According to r2SCAN meta-GGA, In3AlP2Sb2 (P3m1) has an E_f of -0.26 eV/atom. According to r2SCAN meta-GGA, Ba2Ta3O8 (C2/m) has an E_f of -2.93 eV/atom.